Calculated properties

| Crystal | Space group | Method | Result |
|---|---|---|---|
| LaFe9Ge4 | I4/mcm, No. 140 | DFT (r2SCAN) | magnetisation 1.37 T; spin polarisation at Fermi level -47 % |
| Gd2Zn17 | P63/mmc | DFT (r2SCAN) | magnetisation 0.011 T; spin polarisation at Fermi level -15 % |
| K4Ag3F10 | I4/mmm | DFT (r2SCAN) | magnetisation 0.028 T; spin polarisation at Fermi level -9 % |
| Sr2RhIr3Sb4 | P-4m2, No. 115 | DFT (r2SCAN) | magnetisation 0.032 T; spin polarisation at Fermi level 12 % |
| La2AgGa | P4/mmm, No. 123 | DFT (r2SCAN) | magnetisation 0.036 T; spin polarisation at Fermi level 1 % |
| Y6AuSb2 | P-62m, No. 189 | r²SCAN+rVV10 | magnetisation 0.24 T; spin polarisation at Fermi level 27 % |
| VNiRuGe | I-4m2, No. 119 | DFT (r2SCAN) | magnetisation 0.22 T; spin polarisation at Fermi level 83 % |
| MnFe3 | I4/mmm, No. 139 | DFT (r2SCAN) | magnetisation 1.82 T; spin polarisation at Fermi level -36 % |
| Cu2FeO4 | I4_1/amd, No. 141 | r²SCAN+U | magnetisation 0.60 T; spin polarisation at Fermi level -99 % |
| Sc13Hf3 | Amm2, No. 38 | DFT (r2SCAN) | magnetisation 0.20 T; spin polarisation at Fermi level 6 % |
| Ni3Pa(BO3)4 | C2 | r²SCAN+U | magnetisation 0.29 T; spin polarisation at Fermi level 100 % |
| ordered RbW0.5Mo0.5N2 | I-4, No. 82 | DFT (r2SCAN) | magnetisation 0.035 T; spin polarisation at Fermi level -14 % |
| Li2TcO4 | I-42d, No. 122 | DFT (r2SCAN) | magnetisation 0.14 T |
| Ca3V5O12 | C2/c, No. 15 | r²SCAN+U | magnetisation 0.34 T |
| Sc12Co6Te | Im-3 | DFT (r2SCAN) | magnetisation 0.034 T; spin polarisation at Fermi level 42 % |
| C11H14Cl2F4N2OOs | P-1, No. 2 | r²SCAN+rVV10 | magnetisation 0.066 T |